otherwise uncovered silicon (001) surface with 2×1 periodicity, reaction BH2* → BH* + H* (decomposition of an adsorbed fragment; the group's H moves to a surface Si atom that is three or more bonds from its site, and its B atom bonds to a surface Si atom that is two bonds from its site) at neighbouring atoms of two dimers in one row (Si-BH2 and Si-H), surface supercell of 2.36 nm²
functional: transition-state theory on r²SCAN+rVV10
remark: this method missed its lab check on barriers; a state with two lone dangling bonds may have a lower, spin-polarized form; the reference surface isn't in its lowest form; the surface rearranged as it relaxed
log10 of the rate coefficient for crossing the barrier, in s⁻¹, at 400 °C: 3.5
log10 of the rate coefficient for crossing the barrier, in s⁻¹, at 600 °C: 5.7
log10 of the rate coefficient for crossing the barrier, in s⁻¹, at 800 °C: 7.1
log10 of the rate coefficient for crossing the barrier, in s⁻¹, at 1000 °C: 8.1

F-terminated Si0.5Ge0.5(100)-(2×1) surface with one F per dimer atom, etch step (*Si)SiF3 + *Ge-F → *Si + *Ge + SiF4(g) (SiF4 leaving, with a neighbour's F; once the site has reacted with 2 F2), initial bond lengths of one Si at the site: Si–F 1.56, 1.59 and 1.60 Å, Si–Si 2.34 Å, 1.22 nm² surface cell
functional: transition-state theory on rev-vdW-DF2//r²SCAN+rVV10
remark: r2SCAN+rVV10 missed its lab check on barriers; one random arrangement of the alloy
log10 of the rate coefficient for barrier crossing in s⁻¹ at 25 °C: 2.1
log10 of the rate coefficient for barrier crossing in s⁻¹ at 250 °C: 6.9
log10 of the rate coefficient for barrier crossing in s⁻¹ at 600 °C: 9.4